DFT results

otherwise clean Ge(001)-2×1, strained by −3.0% in its plane, reaction SiH2* → SiH* + H* (decomposition of an adsorbed fragment; the group's H moves to a surface Ge atom that is bonded to its site) bridging neighbouring atoms of two dimers in one row (Ge and Ge), 2.41 nm² cell by r²SCAN+rVV10 -> d(H–Ge) at the TS (bond formed) 1.68 Å, R(Si-H) in the transition-state geometry, bond broken 2.04 Å, minimum possible magnitude of the imaginary frequency at the saddle point 553 cm⁻¹
otherwise clean Si(001)-2×1, with its top layer of Ge, reaction B(C2H5)2* → BC2H5* + H* + C2H4(g) (β-hydride elimination; the group's β H atom goes to a surface Ge atom that is three or more bonds from its site) at the two atoms of one dimer (Ge-B(C2H5)2 and Ge-H), 2.36 nm² cell by r²SCAN+rVV10 (remark: the saddle covers only part of the step) -> d(H–Ge) at the TS (bond formed) 1.62 Å, R(C-H) in the transition-state geometry, bond broken 1.71 Å, R(B-C) in the transition-state geometry, shorter of the two bonds broken 1.57 Å, R(B-C) in the transition-state geometry, longer of the two bonds broken 2.09 Å, minimum possible magnitude of the imaginary frequency at the saddle point 812 cm⁻¹